Within r²SCAN+rVV10, a random solid solution of SnxBa1−xTe (x = 0.257) (No. 225) is found to have an average Sn–Te nearest-neighbor distance of 3.34 Å and an average Ba–Te nearest-neighbor distance of 3.48 Å.